crystal	system	theory	remark	result
O/Ge(100), coverage 1.6 O nm⁻², adsorbed on the clean p(2×2) buckled-dimer reconstruction	removal of one surface atom as GeO(g), simulation cell with a 1.28 nm² cross-section parallel to the surface	rev-vdW-DF2//r2SCAN+rVV10	not checked against measurements; a rebuilt layer, which a real surface needn't reach; an upper bound	lowest removal energy found among the sites, with any ligands supplied by the surface 2.79 eV
H-transfer step from adsorbed CCHCH2CCCH2CH2CHO to the Ru(0001) surface, CCHCH2CCCH2CH2CHO* → CCHCH2CCCH2CH2CO* + H*	-	r2SCAN+rVV10//rev-vdW-DF2	not checked against measurements	energy of reaction with all species adsorbed separately -0.54 eV
Si–H oxidation in Si(SiH3)(OH)2–H (Si model cluster) by HO2⁻(aq)	1 M etchant, +3 explicit H2O, multi-step oxidation	DLPNO-CCSD(T)/CBS//B3LYP-D4 plus ωB97M-V/SMD solvation	this method missed its lab check	Gibbs energy change ΔG for forming the prereaction complex from the separated reactants at 25 °C -15.5 kJ/mol; Gibbs free energy change at 25 °C from the separated reactants to transition state 1 (Si-O bond-forming step) 19.0 kJ/mol; free energy of the adduct intermediate relative to the isolated reactants at 25 °C -2.8 kJ/mol; free energy of the second transition state (H–O bond forming, Si–H and O–O bonds breaking, hydrogen transfer) with respect to the isolated reactants at 25 °C 34.8 kJ/mol; Gibbs free energy change from the separated reactants to the product complex at 25 °C -470.2 kJ/mol
amorphous InGaZnO4 of low density (4.75 g/cm³)	In atom (bonded to 5 O and 1 H; to 5 O without the defect; 2.21 Å from the defect) at interstitial H (charge -1; as H on metal; nearest metals Zn at 1.7 Å, In at 2.2 Å, In at 2.2 Å, Ga at 2.9 Å and In at 3.3 Å)	LAK on r2SCAN geometries	such values missed their lab check, which had only other elements; a learned potential made the glass; usually not the lowest form at this charge; includes a lasting rearrangement of the glass	nuclear quadrupole interaction constant C_Q(¹¹⁵In) -224 MHz